We ran HSE06 hybrid DFT on a (110) slab of Hf$_{4}$ZrC$_{2}$N$_{3}$ [I4mm] (9.1 Å film) and found that its density of states within about 0.2 eV of the Fermi level is 0.163 states/eV per atom.

We ran DFT (PBEsol) on Y5Pd4In [P4/mmm] and found that its density of states within about 0.2 eV of the Fermi level is 0.623 states/eV per atom, its shear modulus (Hill average) is 34.29 GPa, its Young's modulus (Hill average) is 91.31 GPa, its elastic constant C11 is 142.3 GPa, its elastic constant C12 is 62.34 GPa and its elastic constant C13 is 72.18 GPa.

When a (10$\bar{1}$0) slab of Au$_{5}$Ag intermetallic [P$\bar{6}$2m] (12.9 Å film) is calculated with r2SCAN meta-GGA (remark: doubtful), the density of states within about 0.2 eV of the Fermi level is 0.250 states/eV per atom.

When a slab model of the (100) surface of Au$_{2}$Ag$_{12}$In$_{5}$ intermetallic (about 13 Å thick (on the ordered crystal's own axes), with Al for the outermost In) is calculated with HSE06 hybrid DFT, the density of states within about 0.2 eV of the Fermi level is 0.291 states/eV per atom.

When a (11$\bar{2}$0) slab of CaRuGa$_{2}$ intermetallic [R$\bar{3}$m] (8.4 Å film) is calculated with r2SCAN meta-GGA, the density of states within about 0.2 eV of the Fermi level is 0.555 states/eV per atom.

When the (110) surface of HfZr3CN3 [P4mm] (4.6 Å film) is calculated with r2SCAN+SOC, the density of states within about 0.2 eV of the Fermi level is 0.413 states/eV per atom.

When MgRuCoSi (magnesium ruthenium cobalt silicide) [F$\bar{4}$3m] is calculated with DFT-LDA, the density of states within about 0.2 eV of the Fermi level is 0.588 states/eV per atom and the mean Fermi velocity is 4.270 10⁵ m/s.

We ran HSE06 hybrid DFT on a (100) slab of LaZnRhGe$_{2}$ (lanthanum zinc rhodium germanide) [I$\bar{4}$m2] (8.3 Å film) and found that its density of states within about 0.2 eV of the Fermi level is 0.419 states/eV per atom.

We ran r2SCAN meta-GGA on a (100) slab of Ir$_{4}$Al intermetallic [I4/m] (9.0 Å film) and found that its density of states within about 0.2 eV of the Fermi level is 0.807 states/eV per atom.

When AuZn$_{4}$Ga intermetallic [P4/mmm] is calculated with HISS, the density of states within about 0.2 eV of the Fermi level is 0.166 states/eV per atom.

When a (100) slab of CaGa$_{4}$ intermetallic [I4/mmm] (13.0 Å film) is calculated with BEEF-vdW, the density of states within about 0.2 eV of the Fermi level is 0.331 states/eV per atom.

We ran HSE06 hybrid DFT on HfAg$_{3}$ intermetallic [P4/nmm] and found that its density of states within about 0.2 eV of the Fermi level is 0.284 states/eV per atom.

When a (110) slab of Ti$_{7}$Nb$_{3}$ intermetallic [C2/m] (13.0 Å film) is calculated with BEEF-vdW, the density of states within about 0.2 eV of the Fermi level is 1.526 states/eV per atom.

When a (110) slab of La$_{4}$Ir$_{2}$Rh intermetallic [C2/m] (12.2 Å film) is calculated with HSE06 hybrid DFT, the density of states within about 0.2 eV of the Fermi level is 0.570 states/eV per atom.

When a slab model of the (100) surface of Sc$_{3}$SiN (about 9 Å thick (on the ordered crystal's own axes), with In for the outermost Sc) is calculated with HSE03+SOC, the density of states within about 0.2 eV of the Fermi level is 0.431 states/eV per atom.

We ran WC on a (100) slab of BaPt$_{2}$Al$_{2}$ intermetallic [I4/mmm] (8.5 Å film) (remark: doubtful) and found that its density of states within about 0.2 eV of the Fermi level is 0.490 states/eV per atom.

When a (101) slab of Al$_{8}$Si (aluminum silicide) [I4/mmm] (14.4 Å film) is calculated with r2SCAN+rVV10 (remark: doubtful), the density of states within about 0.2 eV of the Fermi level is 0.427 states/eV per atom.

When a sheet of Cu2STe [P4mm] (2 layers) is calculated with r2SCAN+D3(BJ), the density of states within about 0.2 eV of the Fermi level is 0.637 states/eV per atom.

When a (100) slab of NbSiC$_{2}$ [Pmn2$_{1}$] (4.8 Å film) is calculated with r2SCAN+D3(BJ)-ATM, the density of states within about 0.2 eV of the Fermi level is 0.210 states/eV per atom.

We ran HSEsol on IrRhCo2 [I-4m2] and found that its density of states within about 0.2 eV of the Fermi level is 0.634 states/eV per atom, its spin polarisation near the Fermi level is 9.52 % and its largest spin moment on one atom is 2.250 μB.

We ran r2SCAN meta-GGA on Sr$_{2}$Ti$_{2}$Bi$_{2}$OF$_{2}$ [I4/mmm] and found that its density of states within about 0.2 eV of the Fermi level is 0.409 states/eV per atom.

We ran rev-vdW-DF2 on a (10$\bar{1}$0) slab of CaPt$_{2}$In intermetallic [P6$_{3}$/mmc] (7.9 Å film) (remark: doubtful) and found that its density of states within about 0.2 eV of the Fermi level is 0.467 states/eV per atom.

When Zr$_{4}$SnC$_{2}$Se [P$\bar{6}$m2] is calculated with DFT (PBEsol), the density of states within about 0.2 eV of the Fermi level is 0.371 states/eV per atom, the shear modulus (Hill average) is 99.81 GPa, the Young's modulus (Hill average) is 244.7 GPa, the elastic constant C11 is 261.8 GPa, the elastic constant C12 is 75.17 GPa and the elastic constant C13 is 97.36 GPa.

When a (010) slab of Sr$_{2}$NiGe$_{2}$ (strontium nickel germanide) [C2/m] (8.6 Å film) is calculated with SG4, the density of states within about 0.2 eV of the Fermi level is 0.588 states/eV per atom.